Task: estimate the r2SCAN meta-GGA result for monoclinic Ca3LaRh (C2/m, No. 12).
Answer: bulk modulus 25 GPa

Q: What does r2SCAN meta-GGA give for Ta5VMo6 (Immm)?
A: The bulk modulus is 239 GPa.